First-principles data

We ran PET-OMat-S (machine-learned potential) on intermetallic Hf2IrNi3 (space group R-3m, rhombohedral) and found that its stiffness matrix element C44 is 84.02 GPa, its isotropic Poisson ratio (VRH) is 0.320, its polycrystalline P-wave velocity is 4.732 km s⁻¹, its transverse sound velocity vt of the polycrystalline aggregate is 2.434 km s⁻¹ and its Debye temperature derived from elastic moduli is 332.8 K.
When potassium yttrium iodide (K3YI6) (space group R-3, rhombohedral) is calculated with PET-OMat-S (machine-learned potential), the stiffness matrix element C44 is 8.61 GPa, the frequency of the highest optical mode at Γ in the computed cell is 150.1 1/cm, the isotropic Poisson ratio (VRH) is 0.219, the polycrystalline P-wave velocity is 2.318 km s⁻¹, the transverse sound velocity vt of the polycrystalline aggregate is 1.391 km s⁻¹ and the Debye temperature derived from elastic moduli is 124.6 K.